According to PET-OMat-S (machine-learned potential), Ti2Ta2C3 in C2/m (remark: without LO-TO splitting) has a highest-frequency Γ mode without LO–TO splitting of 683 cm^-1.
At the r²SCAN level, R-niobium pentoxide in C2/m, No. 12 (applied [010]–[001] shear of +5.4%) (remark: without LO-TO splitting) shows a highest-frequency Γ mode without LO–TO splitting of 826 cm^-1. In experiments on unstrained Nb2O5 (N, C2/m), the highest zone-centre phonon is 995 cm⁻¹ (298 K).
According to HSE06, AlIn3SbP3 in Pmm2, No. 25 (remark: without LO-TO splitting) has a highest-frequency Γ mode without LO–TO splitting of 395 cm^-1.
At the MACE-MPA-0 (machine-learned potential) level, AlCo3Mn2 in Cmmm, No. 65 (+0.75% biaxial strain parallel to (100)) (remark: without LO-TO splitting) shows a highest-frequency Γ mode without LO–TO splitting of 359 cm^-1.
At the PET-OMAD-S (machine-learned potential) level, CdAlAsSe in R3m (remark: without LO-TO splitting) shows a highest-frequency Γ mode without LO–TO splitting of 340 cm^-1.
At the MACE-MPA-0+D3(BJ) (machine-learned potential) level, InSbS3 in Cmc21, No. 36 (lattice parameters set to InAsS3 values) (remark: without LO-TO splitting) shows a highest-frequency Γ mode without LO–TO splitting of 327 cm^-1.
At the optB88-vdW level, Mg2SiSe4 in Fd-3m, No. 227 (remark: without LO-TO splitting) shows a highest-frequency Γ mode without LO–TO splitting of 374 cm^-1.
According to r²SCAN, Zn3MgS4 in P-4m2, No. 115 (lattice parameters set to CdZn3S4 values) (remark: without LO-TO splitting) has a highest-frequency Γ mode without LO–TO splitting of 391 cm^-1.
According to HSE06, Co2SiGe2 in P-3m1, No. 164 (lattice parameters set to Co2GaGe2 values) (remark: without LO-TO splitting) has a highest-frequency Γ mode without LO–TO splitting of 320 cm^-1.
At the GGA-PBEsol level, AgAuS2 in C2/m (remark: without LO-TO splitting) shows a highest-frequency Γ mode without LO–TO splitting of 321 cm^-1.
According to GGA-PBEsol, VW3 in Cmmm, No. 65 (remark: without LO-TO splitting) has a highest-frequency Γ mode without LO–TO splitting of 275 cm^-1.
At the GGA-PBEsol level, Au3Ni in P4/mmm, No. 123 ((001)-plane biaxial strain: -4.5%, cell clamped out of plane) (remark: without LO-TO splitting) shows a highest-frequency Γ mode without LO–TO splitting of 269 cm^-1.
At the rVV10 level, Sr3Na3AsSb2 in P-62m, No. 189 (remark: without LO-TO splitting) shows a highest-frequency Γ mode without LO–TO splitting of 195 cm^-1.
At the r²SCAN+D3(BJ) level, BiAsS in C2/m, No. 12 (P = 1 GPa) (remark: without LO-TO splitting) shows a highest-frequency Γ mode without LO–TO splitting of 221 cm^-1.
At the r²SCAN level, 4H-silver (remark: without LO-TO splitting) shows a highest-frequency Γ mode without LO–TO splitting of 168 cm^-1.
At the MACE-MPA-0 (machine-learned potential) level, AgPt3Ru2 in P4/mmm, No. 123 (remark: without LO-TO splitting) shows a highest-frequency Γ mode without LO–TO splitting of 180 cm^-1.
At the LDA level, Ti2WNi in P4/mmm (remark: without LO-TO splitting) shows a highest-frequency Γ mode without LO–TO splitting of 316 cm^-1.
At the r²SCAN level, AlInBa2O5 in Imma, No. 74 (remark: without LO-TO splitting) shows a highest-frequency Γ mode without LO–TO splitting of 818 cm^-1.
At the LDA level, AlGa2P2As in Cm, No. 8 (remark: without LO-TO splitting) shows a highest-frequency Γ mode without LO–TO splitting of 438 cm^-1.
At the GGA-PBEsol level, Rb3CsBr8 in Cm, No. 8 (remark: without LO-TO splitting) shows a highest-frequency Γ mode without LO–TO splitting of 214 cm^-1.
At the PET-OMAD-S+D3(BJ) (machine-learned potential) level, Cu2AuPS4 in I-42m, No. 121 (remark: without LO-TO splitting) shows a highest-frequency Γ mode without LO–TO splitting of 485 cm^-1.
According to GGA-PBEsol, RhNiAl2 in Cmmm (remark: without LO-TO splitting) has a highest-frequency Γ mode without LO–TO splitting of 362 cm^-1.
At the GGA-PBEsol level, lanthanum yttrium oxide (LaYO3) in P-3m1, No. 164 (P = 2.5 GPa) (remark: without LO-TO splitting) shows a highest-frequency Γ mode without LO–TO splitting of 552 cm^-1.
According to GGA-PBEsol, NbV4B4 in I4/m, No. 87 (lattice parameters set to V4NbC4 values) (remark: without LO-TO splitting) has a highest-frequency Γ mode without LO–TO splitting of 750 cm^-1.